Simulation summary

1. ScInO3 (space group #148): MACE-MPA-0 (machine-learned potential) elastic stiffness constant C44 70.23 GPa, Poisson's ratio from the Hill-averaged bulk and shear moduli 0.310, longitudinal acoustic velocity (polycrystalline average) 6.843 km s⁻¹, transverse sound velocity v_t of the polycrystalline aggregate 3.591 km s⁻¹, Debye temperature (elastic) 513.4 K
2. InGa4P3As2 (space group R3m): MACE-MPA-0+D3(BJ) (machine-learned potential) elastic stiffness constant C44 30.21 GPa
3. GeCr2SiTe6 (space group #146): MACE-MPA-0+D3(BJ) (machine-learned potential) elastic stiffness constant C44 12.35 GPa, Poisson's ratio from the Hill-averaged bulk and shear moduli 0.245
4. Mn3Fe3Co2 (space group #115): MACE-MPA-0 (machine-learned potential) elastic stiffness constant C44 144.8 GPa, Poisson's ratio from the Hill-averaged bulk and shear moduli 0.259